First-principles data

interstitial fluorine in amorphous indium gallium zinc oxide (In:Ga:Zn = 3:1:2), at a site where it rests at charge -1 as a fluoride ion, with F bonded to Ga at 1.83 Å, In at 2.24 Å, Fermi level at the conduction band minimum, against ½F2 by HSE06 (remark: a learned potential made the glass; not checked against measurements; one site in one model) -> defect formation energy E^f[X^q] for q = -1 -2.87 eV